Calculated properties

r2SCAN predicts that a Zn atom (with a share of the trapped electrons; neighbours O at 1.93, 1.95 and 2.40 Å; nearest metal Ga at 2.42 Å; 1.56 Å from the defect) at an O vacancy with one H 2.0 Å away (charge -1; as H on metal; the missing O was bonded to 1 In, 1 Ga and 1 Zn; the metals nearest to the vacant site are Zn at 1.6 Å, Ga at 1.7 Å, In at 2.3 Å, Zn at 3.4 Å and In at 3.4 Å) in a-InGaZnO (In:Ga:Zn = 5:1:6) (remark: a learned potential made the glass; it may ionize in a larger cell; metals trap two of the electrons, and in HSE06 such forms are almost never as stable as charge +1) has an increase in s-electron count within the atomic sphere relative to the same atom without the defect of 0.06. r2SCAN gives an In atom (with a share of the trapped electrons; neighbours O at 2.22, 2.27, 2.29 and 2.58 Å; H at 2.02 Å; nearest metal Zn at 2.79 Å; 1.53 Å from the defect) at an O vacancy with one H 2.3 Å away (charge -1; as H on metal; the missing O was bonded to 1 In and 3 Zn; the metals nearest to the vacant site are In at 1.5 Å, Zn at 1.7 Å, Zn at 1.9 Å, Zn at 2.4 Å and Zn at 3.4 Å) in non-crystalline In-Zn oxide of metal composition In:Zn = 1:1 (remark: a learned potential made the glass; it may ionize in a larger cell; metals trap two of the electrons, and in HSE06 such forms are almost never as stable as charge +1) an increase in s-electron count within the atomic sphere relative to the same atom without the defect of 0.14. r2SCAN predicts that a Zn atom (with a share of the trapped electrons; neighbours O at 1.94, 2.04 and 2.19 Å; nearest metal Ga at 2.47 Å; 3.65 Å from the defect) at interstitial H (charge -1; as a hydroxyl; nearest metals Zn at 2.5 Å, Ga at 2.5 Å, Zn at 2.6 Å, Zn at 2.7 Å and Zn at 3.0 Å) in non-crystalline Ga-Zn oxide of metal composition Ga:Zn = 1:2 (remark: a learned potential made the glass; metals trap two of the electrons, and in HSE06 such forms are almost never as stable as charge +1; includes a lasting rearrangement of the glass) has an increase in s-electron count within the atomic sphere relative to the same atom without the defect of 0.05. r2SCAN gives an In atom (with a share of the trapped electrons; neighbours O at 2.13, 2.15 and 2.16 Å; nearest metal Ga at 2.64 Å; 1.73 Å from the defect) at an O vacancy with one H 2.3 Å away (charge -1; as H on metal; the missing O was bonded to 1 In and 2 Ga; the metals nearest to the vacant site are Ga at 1.7 Å, In at 1.7 Å, Ga at 2.2 Å, Zn at 3.2 Å and In at 3.2 Å) in a-InGaZnO (In:Ga:Zn = 2:1:1) (remark: a learned potential made the glass; it may ionize in a larger cell; metals trap two of the electrons, and in HSE06 such forms are almost never as stable as charge +1) an increase in s-electron count within the atomic sphere relative to the same atom without the defect of 0.18.